Simulation summary

a (110)-oriented Sr2Sn3O8 surface [C2/m, #12] (5.6 Å thick layer) was studied in DFT-r2SCAN, where its conduction band minimum below the vacuum level equals 3.00 eV.